Calculated properties

AM05 gives a neutral missing hydrogen atom (v_H) (4-fold site) in FrNaH2 [P4/nmm] (32 atoms per supercell, pure elements as reference) (remark: doubtful: it includes the strain energy of another functional's geometry) a formation energy of 0.85 eV.

HSE predicts that a neutral missing oxygen atom (Va_O) (4-fold site) in manganese pyrovanadate (Mn2V2O7) [P-1] (66 atoms per supercell, pure elements as reference) (remark: doubtful: it includes the strain energy of another functional's geometry) has a formation energy of 3.42 eV.

r²SCAN predicts that a neutral Tl vacancy in TlGaF6 [R-3] (32-atom cell, from the pure elements) has a formation energy of 12.12 eV.

PET-OMat-S (machine-learned potential) predicts that a neutral As-on-B antisite in Ga2BAs3 [I-4m2] (54-atom cell, from the pure elements) has a formation energy of 0.14 eV.

r2SCAN+rVV10 predicts that neutral molybdenum on the niobium site (Mo_Nb) (site 1 of 2) in TaNb3Mo4 [Pmmm] (32 atoms per supercell, pure elements as reference) has a formation energy of 0.04 eV.

r2SCAN+SOC predicts that a neutral missing carbon atom (v_C) in Ta3NbC2N2 [P-6m2] (32 atoms per supercell, pure elements as reference) (remark: doubtful: it includes the strain energy of another functional's geometry) has a formation energy of 1.47 eV.

rev-vdW-DF2 predicts that a neutral Al vacancy in LaAlGe [P-6m2] (24-atom cell, from the pure elements) has a formation energy of 0.57 eV.

AM05 gives a neutral missing nickel atom (v_Ni) (next to 3 Mo, 2 Ni and 5 Si) in MoNi2Si3 [Pmc2_1] (24 atoms per supercell, pure elements as reference) (remark: doubtful: it includes the strain energy of another functional's geometry) a formation energy of 2.24 eV.

GGA-PBEsol gives neutral gold on the platinum site (Au_Pt) in PtAu4Ag [Cmmm] (36 atoms per supercell, pure elements as reference) a formation energy of -0.17 eV.

PET-MAD-S 1.6 (machine-learned potential) gives a neutral missing silicon atom (v_Si) in Ge5Si [R32] (48-atom supercell, Ge-rich conditions) a formation energy of 2.84 eV.

PET-OMat-S (machine-learned potential) predicts that a neutral missing platinum atom (v_Pt) (next to 6 Pt, 1 Sc and 7 Y) in Y5ScPt6 [C2/m] (24 atoms per supercell, pure elements as reference) has a formation energy of 2.06 eV.

mBEEF gives a neutral interstitial hydrogen atom (H_i) in A15 W3Si (32-atom supercell, Si-rich conditions) (remark: doubtful: it includes the strain energy of another functional's geometry) a formation energy of 1.39 eV.

HSE predicts that a neutral missing platinum atom (v_Pt) (site 1 of 4) in Sc2Pt9Zn [P4/mmm] (24 atoms per supercell, pure elements as reference) (remark: doubtful: it includes the strain energy of another functional's geometry) has a formation energy of 1.96 eV.

PET-OMAD-S (machine-learned potential) gives a neutral missing indium atom (v_In) in MgIn2Ga9 [P4/mmm] (24 atoms per supercell, pure elements as reference) a formation energy of 0.27 eV.

SevenNet-l3i5 (machine-learned potential) gives a neutral missing oxygen atom (v_O) in Sc4CNO2 [I4/mmm] (40 atoms per supercell, pure elements as reference) a formation energy of 6.68 eV.

HSE predicts that a neutral missing cesium atom (v_Cs) in CsBe2I5 [C2] (32 atoms per supercell, pure elements as reference) (remark: doubtful: it includes the strain energy of another functional's geometry) has a formation energy of 4.82 eV.